{"compound": "tetragonal Ag3 Au2", "space_group": "I4/mmm", "method": "SevenNet-l3i5 (machine-learned potential)", "arithmetic mean of the Voigt and Reuss shear moduli [GPa]": 20.00, "E_VRH [GPa]": 56.67, "E − E(R3̄m) [meV/atom]": 0.11, "Poisson's ratio (Hill)": 0.417, "isotropic aggregate VP [km s⁻¹]": 3.259, "speed of sound (shear waves, polycrystal) [km s⁻¹]": 1.232}
{"compound": "tetragonal Al4 V1", "space_group": "I4/m", "method": "r²SCAN", "lowest optical phonon frequency at Γ (imaginary shown as negative) [cm-1]": 230.9}